{"formula": "LaYCo2", "sg": "Amm2", "xc": "PBEsol+DMFT", "long-time d-shell moment in the paramagnet (maximum over sites) [μ_B]": 0.293, "instantaneous d-shell moment (maximum over sites) [μ_B]": 1.479, "quasiparticle mass enhancement factor m*/mb": 1.421}
{"formula": "Co3Pt3Ti2", "sg": "R-3m, rhombohedral", "xc": "PBEsol+DMFT", "long-time d-shell moment in the paramagnet (maximum over sites) [μ_B]": 0.492, "instantaneous d-shell moment (maximum over sites) [μ_B]": 1.592, "quasiparticle mass enhancement factor m*/mb": 1.704}
{"formula": "TlInCuCl2Br2", "sg": "Cmcm", "xc": "PBEsol+DMFT", "long-time d-shell moment in the paramagnet (maximum over sites) [μ_B]": 0.002, "instantaneous d-shell moment (maximum over sites) [μ_B]": 0.150, "quasiparticle mass enhancement factor m*/mb": 1.000}
{"formula": "MnO8V2W", "sg": "Cmmm, orthorhombic", "xc": "PBEsol+DMFT", "long-time d-shell moment in the paramagnet (maximum over sites) [μ_B]": 4.630, "instantaneous d-shell moment (maximum over sites) [μ_B]": 4.672}
{"formula": "L12 Pd3V", "case": "K-on-vanadium substitution (K_V), 1 out of 8", "xc": "PBEsol+DMFT", "long-time d-shell moment in the paramagnet (maximum over sites) [μ_B]": 1.701, "instantaneous d-shell moment (maximum over sites) [μ_B]": 2.453}
{"formula": "Ti5CrN6", "sg": "C2/m", "case": "W substituting for Ti (site 3 of 3), 1 in 15", "xc": "PBEsol+DMFT", "remark": "not the ground state", "long-time d-shell moment in the paramagnet (maximum over sites) [μ_B]": 1.362, "instantaneous d-shell moment (maximum over sites) [μ_B]": 2.137}
{"formula": "CuF6LiNa", "sg": "P312, trigonal", "case": "(11-20)-oriented surface, film thickness 10.1 Å", "xc": "PBEsol+DMFT", "long-time d-shell moment in the paramagnet (maximum over sites) [μ_B]": 1.586, "instantaneous d-shell moment (maximum over sites) [μ_B]": 1.686}
{"formula": "Ta6TiW", "sg": "Pm-3, cubic", "xc": "PBEsol+DMFT", "long-time d-shell moment in the paramagnet (maximum over sites) [μ_B]": 0.119, "instantaneous d-shell moment (maximum over sites) [μ_B]": 1.586, "quasiparticle mass enhancement factor m*/mb": 1.027}
{"formula": "pyrite-type FeTe2", "case": "(001)-oriented surface, film thickness 12.4 Å", "xc": "PBEsol+DMFT", "long-time d-shell moment in the paramagnet (maximum over sites) [μ_B]": 1.462, "instantaneous d-shell moment (maximum over sites) [μ_B]": 2.055}
{"formula": "Mn3Co5Ni2", "sg": "P4/mmm", "xc": "PBEsol+DMFT", "remark": "not the ground state", "long-time d-shell moment in the paramagnet (maximum over sites) [μ_B]": 2.410, "instantaneous d-shell moment (maximum over sites) [μ_B]": 2.937}
{"formula": "TiMnSb", "sg": "Pnma", "xc": "PBEsol+DMFT", "long-time d-shell moment in the paramagnet (maximum over sites) [μ_B]": 2.816, "instantaneous d-shell moment (maximum over sites) [μ_B]": 3.159}
{"formula": "VMo2TaS8", "sg": "P-6m2", "case": "neutral S interstitial, 36-atom cell", "xc": "PBEsol+DMFT", "remark": "doubtful: the cells may differ in a second way, such as a distortion that only some of them made, so their differences needn't come from the stated change", "long-time d-shell moment in the paramagnet (maximum over sites) [μ_B]": 0.539, "instantaneous d-shell moment (maximum over sites) [μ_B]": 1.843}